Simulation summary

We ran r2SCAN+rVV10 on an amorphous solid of 48.0% SiO2, 52.0% PbO by moles (remark: a learned potential made the glass) and found that its mean Born charge of O is -2.08 e, its mean Born charge of Pb is 2.85 e and its mean Born charge of Si is 3.31 e.

We ran r2SCAN+rVV10 on amorphous Ta61Ti28Hf11 oxide (remark: a learned potential made the glass) and found that its mean Born charge of Hf is 5.45 e, its mean Born charge of O is -2.51 e, its mean Born charge of Ta is 6.19 e and its mean Born charge of Ti is 5.07 e.

We ran r2SCAN+rVV10 on amorphous SiSeS (atomic ratio Si:Se:S = 21:21:58) (remark: a learned potential made the glass) and found that its mean Born charge of S is -0.78 e, its mean Born charge of Se is -0.16 e and its mean Born charge of Si is 2.35 e.

When amorphous Si–Zr–O–N (29.1 at.% Si, 6 at.% Zr, 54.5 at.% O and 10.4 at.% N) is calculated with r2SCAN+rVV10 (remark: a learned potential made the glass), the mean Born charge of N is -2.17 e, the mean Born charge of O is -1.82 e, the mean Born charge of Si is 3.30 e and the mean Born charge of Zr is 4.34 e.

When amorphous AsSbSe (atomic ratio As:Sb:Se = 26:40:34) is calculated with r2SCAN+rVV10 (remark: a learned potential made the glass), the mean Born charge of As is -0.48 e, the mean Born charge of Sb is 2.41 e and the mean Born charge of Se is -2.47 e.

When amorphous Bi₂₇.₈Ga₉Pb₄.₁O₅₉.₂ is calculated with r2SCAN+rVV10 (remark: a learned potential made the glass), the mean Born charge of Bi is 3.76 e, the mean Born charge of Ga is 2.96 e, the mean Born charge of O is -2.41 e and the mean Born charge of Pb is 2.90 e.

When amorphous Hf₂₀.₇Al₆.₅Zr₅.₅Ti₁.₇O₆₅.₆ is calculated with r2SCAN+rVV10 (remark: a learned potential made the glass), the mean Born charge of Al is 3.02 e, the mean Born charge of Hf is 4.95 e, the mean Born charge of O is -2.40 e, the mean Born charge of Ti is 4.58 e and the mean Born charge of Zr is 5.00 e.

When amorphous Zn42Sn31Zr22In5 oxide is calculated with r2SCAN+rVV10 (remark: a learned potential made the glass), the mean Born charge of In is 3.38 e, the mean Born charge of O is -2.22 e, the mean Born charge of Sn is 4.08 e, the mean Born charge of Zn is 2.22 e and the mean Born charge of Zr is 4.92 e.

When amorphous Si–Sr–Al–Zr–O–N (12 at.% Si, 11.1 at.% Sr, 9.9 at.% Al, 9.9 at.% Zr, 32 at.% O and 25.1 at.% N) is calculated with r2SCAN+rVV10 (remark: a learned potential made the glass), the mean Born charge of Al is 2.66 e, the mean Born charge of N is -2.56 e, the mean Born charge of O is -2.13 e, the mean Born charge of Si is 3.08 e, the mean Born charge of Sr is 2.55 e and the mean Born charge of Zr is 4.26 e.

When amorphous Si₂₃.₁Mg₁₅.₄O₆₁.₅ is calculated with r2SCAN+rVV10 (remark: a learned potential made the glass), the mean Born charge of Mg is 2.04 e, the mean Born charge of O is -1.67 e and the mean Born charge of Si is 3.10 e.

We ran r2SCAN+rVV10 on amorphous Sn₂₄.₉Ga₇.₄In₂.₈O₆₅ (remark: a learned potential made the glass) and found that its mean Born charge of Ga is 3.11 e, its mean Born charge of In is 3.38 e, its mean Born charge of O is -2.07 e and its mean Born charge of Sn is 4.12 e.

We ran r2SCAN+rVV10 on amorphous Al60Hf31Ta9 oxide (remark: a learned potential made the glass) and found that its mean Born charge of Al is 2.94 e, its mean Born charge of Hf is 4.71 e, its mean Born charge of O is -2.12 e and its mean Born charge of Ta is 5.25 e.

We ran r2SCAN+rVV10 on amorphous In₂₃.₇Ge₆.₉Sn₅Zn₂.₇O₆₁.₈ (remark: a learned potential made the glass) and found that its mean Born charge of Ge is 3.46 e, its mean Born charge of In is 3.29 e, its mean Born charge of O is -2.06 e, its mean Born charge of Sn is 4.00 e and its mean Born charge of Zn is 2.18 e.

We ran r2SCAN+rVV10 on amorphous Hf₂₁.₂Nb₁₀.₄O₆₈.₄ (remark: a learned potential made the glass) and found that its mean Born charge of Hf is 5.20 e, its mean Born charge of Nb is 5.80 e and its mean Born charge of O is -2.49 e.

We ran r2SCAN+rVV10 on amorphous AgGeSeS (atomic ratio Ag:Ge:Se:S = 5:17:50:28) (remark: a learned potential made the glass) and found that its mean Born charge of Ag is 0.88 e, its mean Born charge of Ge is 2.53 e, its mean Born charge of S is -0.94 e and its mean Born charge of Se is -0.42 e.

When amorphous GeSe (atomic ratio Ge:Se = 49:51) is calculated with r2SCAN+rVV10 (remark: a learned potential made the glass), the mean Born charge of Ge is 2.16 e and the mean Born charge of Se is -2.08 e.

We ran r2SCAN+rVV10 on amorphous Al–Si–O–N (26.4 at.% Al, 16.2 at.% Si, 28.7 at.% O and 28.7 at.% N) (remark: a learned potential made the glass) and found that its mean Born charge of Al is 2.77 e, its mean Born charge of N is -2.33 e, its mean Born charge of O is -1.99 e and its mean Born charge of Si is 3.15 e.

We ran r2SCAN+rVV10 on amorphous Ga₁₆.₄Sn₁₅.₃Zn₆.₅O₆₁.₈ (remark: a learned potential made the glass) and found that its mean Born charge of Ga is 3.03 e, its mean Born charge of O is -2.03 e, its mean Born charge of Sn is 4.02 e and its mean Born charge of Zn is 2.22 e.

We ran r2SCAN+rVV10 on amorphous Si–B–O–N (30.9 at.% Si, 6.8 at.% B, 43 at.% O and 19.3 at.% N) (remark: a learned potential made the glass) and found that its mean Born charge of B is 2.01 e, its mean Born charge of N is -1.99 e, its mean Born charge of O is -1.72 e and its mean Born charge of Si is 3.21 e.

When amorphous Hf₁₉.₂Lu₁₇O₆₃.₈ is calculated with r2SCAN+rVV10 (remark: a learned potential made the glass), the mean Born charge of Hf is 4.81 e, the mean Born charge of Lu is 3.71 e and the mean Born charge of O is -2.43 e.

When amorphous Zn₂₁.₅Sn₁₉O₅₉.₅ is calculated with r2SCAN+rVV10 (remark: a learned potential made the glass), the mean Born charge of O is -2.07 e, the mean Born charge of Sn is 4.00 e and the mean Born charge of Zn is 2.19 e.

We ran r2SCAN+rVV10 on amorphous Al69Si31 oxynitride with 32% N (remark: a learned potential made the glass) and found that its mean Born charge of Al is 2.77 e, its mean Born charge of N is -2.23 e, its mean Born charge of O is -1.93 e and its mean Born charge of Si is 3.16 e.

We ran r2SCAN+rVV10 on Te$_{55}$Sb$_{32}$Si$_{13}$ glass (remark: a learned potential made the glass) and found that its mean Born charge of Sb is 2.24 e, its mean Born charge of Si is 1.71 e and its mean Born charge of Te is -1.73 e.

When amorphous AgSbSe (atomic ratio Ag:Sb:Se = 5:39:56) is calculated with r2SCAN+rVV10 (remark: a learned potential made the glass), the mean Born charge of Ag is 1.02 e, the mean Born charge of Sb is 2.97 e and the mean Born charge of Se is -2.16 e.

When amorphous Si₂₂.₅Mg₁₆.₃O₆₁.₂ is calculated with r2SCAN+rVV10 (remark: a learned potential made the glass), the mean Born charge of Mg is 2.03 e, the mean Born charge of O is -1.68 e and the mean Born charge of Si is 3.11 e.

We ran r2SCAN+rVV10 on amorphous Hf–Al–O–N (21.6 at.% Hf, 19.9 at.% Al, 29.2 at.% O and 29.2 at.% N) (remark: a learned potential made the glass) and found that its mean Born charge of Al is 2.83 e, its mean Born charge of Hf is 4.67 e, its mean Born charge of N is -2.91 e and its mean Born charge of O is -2.43 e.

We ran r2SCAN+rVV10 on amorphous SrTiO3 (remark: a learned potential made the glass) and found that its mean Born charge of O is -2.21 e, its mean Born charge of Sr is 2.58 e and its mean Born charge of Ti is 4.04 e.

We ran r2SCAN+rVV10 on amorphous GeTeSeS (atomic ratio Ge:Te:Se:S = 28:22:7:43) (remark: a learned potential made the glass) and found that its mean Born charge of Ge is 2.56 e, its mean Born charge of S is -1.52 e, its mean Born charge of Se is -1.11 e and its mean Born charge of Te is 0.04 e.

When amorphous Si63Ca37 oxynitride with 52% N is calculated with r2SCAN+rVV10 (remark: a learned potential made the glass), the mean Born charge of Ca is 2.40 e, the mean Born charge of N is -2.32 e, the mean Born charge of O is -1.99 e and the mean Born charge of Si is 3.04 e.

We ran r2SCAN+rVV10 on amorphous Ta₁₄.₉Ti₉Nb₆O₇₀.₁ (remark: a learned potential made the glass) and found that its mean Born charge of Nb is 6.52 e, its mean Born charge of O is -2.55 e, its mean Born charge of Ta is 6.35 e and its mean Born charge of Ti is 5.08 e.

When amorphous Si₂₈.₆Sr₄.₃Ca₂.₉O₆₄.₃ is calculated with r2SCAN+rVV10 (remark: a learned potential made the glass), the mean Born charge of Ca is 2.32 e, the mean Born charge of O is -1.68 e, the mean Born charge of Si is 3.18 e and the mean Born charge of Sr is 2.40 e.

When amorphous Si₁₈.₈B₁₇.₄O₆₃.₈ is calculated with r2SCAN+rVV10 (remark: a learned potential made the glass; the cells have voids), the mean Born charge of B is 2.18 e, the mean Born charge of O is -1.55 e and the mean Born charge of Si is 3.21 e.